Task: estimate the r²SCAN+D4 result for tetragonal AgAl₃P₂Se₂ (No. 115) (remark: doubtful).
Answer: directionally averaged hole effective mass (harmonic mean) 0.587 m0